formula	space group	functional	density of states N(E) averaged over approximately E<sub>F</sub> ± 0.4 eV [states/eV per atom]	spin polarisation near the Fermi level [%]	maximum site-projected spin moment [μ_B]
monoclinic Hf<sub>2</sub>TaVS<sub>4</sub>Se<sub>4</sub>	#12	rVV10	0.404	57.58	1.588